When Zr2TaNbGe2 in Immm is calculated with DFT-PBEsol, the Debye temperature derived from elastic moduli is 340.6 K.
We ran DFT-PBEsol on rhombohedral SrPdH2 in R-3m and found that its Debye temperature derived from elastic moduli is 204.9 K.
When tetragonal Sr2Pd in I4/mmm is calculated with DFT-PBEsol, the Debye temperature derived from elastic moduli is 169.9 K.
We ran DFT-PBEsol on tetragonal CdBeSe2 in I-42d and found that its Debye temperature derived from elastic moduli is 278.9 K.
When Cd2Sn3O8 in C2/m is calculated with DFT-HSE06, the Debye temperature derived from elastic moduli is 343.0 K.
When orthorhombic SnPb3STe3 in Pmm2 is calculated with DFT-r2SCAN, the Debye temperature derived from elastic moduli is 155.1 K.
We ran DFT-PBEsol on orthorhombic NbMo2Ru in Ama2 and found that its Debye temperature derived from elastic moduli is 435.8 K.
We ran DFT-PBEsol on VRuCo2 in P4/mmm and found that its Debye temperature derived from elastic moduli is 583.0 K.
We ran PET-OMat-S (machine-learned potential) on tetragonal ZrTiGe in P4/nmm and found that its Debye temperature derived from elastic moduli is 352.0 K.
When triclinic BaGe2O5 in P-1 is calculated with rigid-ion Morse (force field), the Debye temperature derived from elastic moduli is 456.4 K.
When YHfZr2 in P4/mmm is calculated with DFT-PBEsol, the Debye temperature derived from elastic moduli is 250.8 K.
When tetragonal YAuCu in I4mm is calculated with DFT-HSE06, the Debye temperature derived from elastic moduli is 214.4 K.
When trigonal SrCa2O3 in P-3m1 is calculated with DFT-PBEsol, the Debye temperature derived from elastic moduli is 561.6 K.
We ran DFT-r2SCAN on tetragonal RuAu in P4/nmm and found that its Debye temperature derived from elastic moduli is 276.6 K.
When SrAsH in P21/m is calculated with PBEsol0+SOC, the Debye temperature derived from elastic moduli is 282.9 K.
When hexagonal AuRh3 in P-6m2 is calculated with DFT-PBEsol, the Debye temperature derived from elastic moduli is 311.9 K.
We ran PET-OMAD-S+D3(BJ) (machine-learned potential) on monoclinic ScVO4 in P2/c and found that its Debye temperature derived from elastic moduli is 626.7 K.
We ran DFT-PBEsol on cubic CuGaSn in F-43m and found that its Debye temperature derived from elastic moduli is 220.7 K.
We ran DFT-PBEsol on trigonal AuCuZn in P3m1 and found that its Debye temperature derived from elastic moduli is 245.6 K.
When Ni2CuIn in P4/mmm is calculated with vdW-DF3-opt2, the Debye temperature derived from elastic moduli is 376.3 K.
We ran DFT-HSE06 on orthorhombic AlTaW4 in Cmmm and found that its Debye temperature derived from elastic moduli is 346.3 K.
We ran DFT-PBEsol on monoclinic ordered Cd0.5Zn0.5SnO2 in Pm and found that its Debye temperature derived from elastic moduli is 288.2 K.
When monoclinic CsRbLiSb in P21/m is calculated with DFT-PBEsol, the Debye temperature derived from elastic moduli is 129.3 K.
We ran MACE-MPA-0 (machine-learned potential) on InGaV2As4 in Amm2 and found that its Debye temperature derived from elastic moduli is 192.3 K.
We ran DFT (LDA) on rhombohedral YInSTe in R3m and found that its Debye temperature derived from elastic moduli is 200.5 K.
We ran DFT-PBEsol on KCuTe in P-6m2 and found that its Debye temperature derived from elastic moduli is 227.3 K.
We ran DFT-r2SCAN on Sc2PSe in P4/mmm and found that its Debye temperature derived from elastic moduli is 481.9 K.
When rhombohedral ordered Cs0.5K0.5InCl3 in R3 is calculated with DFT-PBEsol, the Debye temperature derived from elastic moduli is 136.7 K.
We ran DFT-PBEsol on cubic TiV2Au in F-43m and found that its Debye temperature derived from elastic moduli is 287.3 K.
We ran DFT-PBEsol on trigonal MgBeZn2S4 in P3m1 and found that its Debye temperature derived from elastic moduli is 382.5 K.
When monoclinic Zr10AgAu in C2/m is calculated with DFT-PBEsol, the Debye temperature derived from elastic moduli is 223.7 K.
We ran DFT-PBEsol on monoclinic K2H2Se in C2/c and found that its Debye temperature derived from elastic moduli is 203.9 K.